First-principles data

a-In–Ga–Zn–O with cation ratio In:Ga:Zn = 1:2:1, O atom (neighbours Zn at 1.86 Å (which has 4 O), Zn at 1.93 Å (4 O), In at 2.08 Å (4 O); 2.63 Å from the defect) at an O vacancy holding one H (charge -1; as H on metal; the missing O was bonded to 1 In, 1 Ga and 1 Zn; nearest metals Ga at 1.6 Å, Zn at 1.7 Å, In at 2.5 Å, Zn at 3.2 Å and Ga at 3.2 Å)
functional: LAK ΔSCF on r²SCAN geometries
remark: not checked against measurements; a learned potential made the glass; metals trap two of the electrons, and in HSE06 such forms are almost never as stable as charge +1; without the cell's charged background, about 0.2 eV higher per unit of positive charge
XPS chemical shift ΔEb of the O 1s level relative to its mean in the defect-free film: -0.61 eV

the aqueous cleavage of the Mo-O bond of MoO2(OH)-OMoO2OH (a cluster model of MoO3) by HO2⁻ (keeping its O-O bond), 3 further explicit waters, etchant at 1 mol/L, a path on which the metal first binds the new group
functional: PBE0-D3(BJ)/SMD//B3LYP-D4
remark: this method missed its lab check; the metal has fewer neighbors than in many solids, so may react far more easily than its film; the metal may hold too few waters; ωB97M-V's barriers on metals are below measured ones; forms with a further bridge, which can be much lower, were left out
activation free energy at 25 °C (largest rise from the reactants or any earlier minimum): 70.7 kJ/mol
log₁₀(k_TST/s⁻¹) per bond (25 °C, [etchant] = 1 M): 0.4

HfZrO4 (space group Pc), Al on Zr's site next to N on O's site, polar orthorhombic phase, Hf and Zr in alternate (001) planes, charge +3, spin 1/2, on the O site with 1 Hf and 2 Zr at a mean 2.11 Å, about C1 symmetry, nucleus: O with 1 Al at 1.90 Å, 1 Zr at 2.16 Å and 2 Hf at 2.22 to 2.27 Å, 2.59 Å from the atom with the most spin
functional: DD-PBE0 on HSE06 geometries
a_iso(¹⁷O): -0.58 MHz
A_dip(¹⁷O) (A∥ = A_iso + 2A_dip): -2.12 MHz
¹⁷O quadrupole coupling constant: -2.04 MHz
Voronoi atomic spin population ρ: 0.011 electrons

Si-face 4H-SiC(0001) with 1 ML of H in on-top sites, F atom (bonded to Si of the surface; one of 2 alike) of reacted ClF3 (split into ClF (with no bond to the surface) and 2 × F (on Si)), surface concentration Γ = 1.02 nm⁻²
functional: HSE06 ΔSCF on r²SCAN+rVV10 geometries
remark: other products may be lower
F 1s core-level binding energy (CLBE, from the surface's pre-adsorption vacuum level, aligned to one measured peak): 690.69 eV

hydroxylated bixbyite In2O3(111) (3.4 bridging OH nm⁻²), reaction OH* + NH3 → NH2* + H2O (surface group's replacement), A = 1.78 nm² per surface cell
functional: HSE06-D3(BJ)//r²SCAN+rVV10
remark: not checked against measurements
precursor-state adsorption energy before reaction (negative = bound): -1.10 eV
energy of reaction between isolated reactants and isolated products: 0.22 eV
ΔE_rxn from the separated reactants to the adsorbed products, prior to desorption: -0.54 eV
ΔE_des of the gaseous product: 0.76 eV

a Ge dangling bond (backed by two Ge and one Si) with P in place of the Ge near the interface of SiO2 on relaxed Si0.25Ge0.75(001), 0.5 Å into the Si0.25Ge0.75 from interface 2
functional: DFT (r2SCAN)
remark: one site in one model; not checked against measurements
passivation reaction energy (negative if exothermic) exchanging atoms with black P and Ge (Fermi level at mid-gap of Si0.25Ge0.75): -0.83 eV

first transition state for cleavage of the Ta–O bond in the Ta2O5 cluster model TaO(OH)2-OTaO(OH)2 by HF2⁻ in aqueous solution, 4 further explicit waters, etchant at 1 mol/L, a path on which the metal first binds the new group; at this point: Ta-F forms
functional: B3LYP-D4/C-PCM
r(Ta–O_leaving): 1.968 Å
unsigned wavenumber of the imaginary mode: 69 cm⁻¹
length of the forming Ta–F bond: 3.202 Å
forming bond–leaving group bond angle: 88 deg

[Ce(C3H5O3)(H2O)7]²⁺ dissolved in water, tricapped trigonal prismatic, doublet, ligand bound by 1 alcohol OH and 1 carboxyl O, protonated at coordinated alcohol O; ligand, in any protonation state: L-lactate
functional: B3LYP-D4/C-PCM with no outer waters
length of the bond between Ce and the carboxyl O of the ligand: 2.449 Å
bond length from Ce to the ligand's alcohol OH: 2.541 Å
distance from Ce to the nearest coordinated water oxygen: 2.599 Å
longest Ce–O(aqua) distance: 2.649 Å

the aqueous cleavage of the Si-O bond of SiF3-OHf(OH)3 (a cluster model of a silicate of Hf) by water (helped by H3PO4), 3 further explicit waters, etchant at 1 mol/L, associative path
functional: LC-ωPBE-D3(BJ)/SMD//B3LYP-D4
remark: this method missed its lab check; the change with temperature is unreliable; the metal has fewer neighbors than in many solids, so may react far more easily than its film; the metal may hold too few waters; forms with a further bridge, which can be much lower, were left out
log₁₀(k_TST/s⁻¹) per bond (80 °C, [etchant] = 1 M): 4.8
log₁₀(k_TST/s⁻¹) per bond (160 °C, [etchant] = 1 M): 6.0

clean mixed-dimer InP(001)-(2×4) surface, reaction CCl4(g) → CCl3* + Cl* (dissociative adsorption; CCl3 goes to the P atom and Cl to the In atom) at the two atoms of one dimer (bare In and bare P), A = 2.77 nm² per surface cell
functional: transition-state theory on RPBE//r²SCAN+rVV10
remark: r2SCAN+rVV10 missed its lab check on barriers
log10(rate/s⁻¹) per free site from the gas at 1 Torr, 400 °C: -0.5
log10(rate/s⁻¹) per free site from the gas at 1 Torr, 550 °C: 0.1
log10(rate/s⁻¹) per free site from the gas at 1 Torr, 700 °C: 0.6

(010) surface of fluorinated β-Ga2O3, 11.6 F atoms/nm², ligand transfer F* + GaCl3 → Cl* + GaFCl2, which hands Cl to a top Ga atom (originally bonded to 3 F and 2 O), surface area of 1.37 nm² per cell
functional: RPBE//r²SCAN+rVV10
remark: not checked against measurements; the ligand ends on another atom; the surface is metastable, as it has a lower form
energy of the separated products relative to the most strongly bound state found: 0.62 eV

PtAl2 (space group Fm-3m), Fe on Al's site, rich limits set by the pure elements or spontaneous vacancies, ignoring other compounds
functional: optB86b-vdW on r²SCAN geometries
remark: not checked against measurements
solution energy of Fe under Pt-rich conditions, relative to bulk Fe: 0.50 eV
solution energy of Fe under Al-rich conditions, relative to bulk Fe: 1.82 eV

amorphous indium zinc oxide with an atomic In:Zn ratio of 1:2, Zn atom (bonded to 4 O at 1.93 to 2.09 Å) (the higher in coupling of 2 such), pristine, quenched model 4
functional: LAK on r²SCAN geometries
remark: such values missed their lab check; a learned potential made the glass
⁶⁷Zn C_Q: 25.0 MHz

diffusion of H along the fcc Ir Σ5 (310)[001] symmetric tilt GB
functional: DFT (r2SCAN)
remark: this method missed its lab check
solute segregation energy from the preferred site in bulk iridium (negative for binding): -0.82 eV

gas-phase dissociative ionization e⁻ + LaH(OiPr)2 → La(OiPr)2 + H⁺ + 2 e⁻
functional: ωB97M-V//ωB97X-D3(BJ)
remark: not checked against measurements
reaction threshold energy from thermochemistry at 0 K: 16.33 eV

free-standing (010) slab of antipolar orthorhombic (Pbca) ZrO2 with 6 cation layers, indexed in a 10.1 × 5.3 × 5.1 Å basis, double-sided HF adsorption, 2 per side per 51 Å² cell
functional: PBEsol on r²SCAN+rVV10 geometries
remark: not checked against measurements; the bare film is only metastable
adsorption energy per HF relative to the bare film (negative if favorable): -2.341 eV